First-principles data

Within GGA-PBEsol, Be2Zn3CdSe4Te2 [P1] is found to have an atomic volume of 23 Å³/atom. Nb3TiC2Ge2 [P3m1] was studied in vdW-DF2, where its atomic volume equals 15 Å³/atom. Within r²SCAN, Li2CdSnBr6 [R3] is found to have an atomic volume of 28 Å³/atom. Ti2CoAl2 [I4mm] was studied in EAM (force field), where its atomic volume equals 16 Å³/atom. Within GGA-PBEsol, MgCdSTe [Pmm2] ((001) biaxial strain, ε = -1.5%) is found to have an atomic volume of 28 Å³/atom. Within LDA, LaIn2Al2 [I4/mmm] is found to have an atomic volume of 23 Å³/atom. Within GGA-PBEsol, MgCu4In [F-43m] is found to have an atomic volume of 14 Å³/atom. Within r²SCAN, vacancy-ordered double perovskite Rb2PtBr6 [Fm-3m] is found to have an atomic volume of 32 Å³/atom.